compound; case; theory; remark; result
clean Ru(0001); "reaction AlMe2(OiPr) → AlMe(OiPr)* + Me* (AlMe2(OiPr) = isopropoxodimethylaluminium) at a full inhibitor layer of acetic acid (bound by AcOH → C2H3O2* + ½ H2; 7.6 per nm²), less one molecule per cell,, supercell area 1.57 nm², p_gas = 10 Pa"; transition-state theory on optB88-vdW//r²SCAN+rVV10; "not checked against measurements; from a constrained structure, not a true saddle; the product can fall back, so it assumes a further step that takes 1 s; with estimated vibrations"; "log10 of the net rate per site in s⁻¹, ignoring competing reactions (150 °C) -3.1; log10 of the net rate per site in s⁻¹, ignoring competing reactions (250 °C) -3.0; log10 of the net rate per site in s⁻¹, ignoring competing reactions (350 °C) -2.9"
bare noncrystalline Al2O3; reaction HfCl4 → HfCl3* + Cl*, slab cell with a surface area of 1.11 nm²; optB88-vdW//r²SCAN+rVV10; "r2SCAN+rVV10 missed its lab check on barriers; one patch of a glass that a learned potential made"; "activation barrier (from the adsorbed state) 0.45 eV; transition-state energy (relative to the separated reactants) -2.43 eV"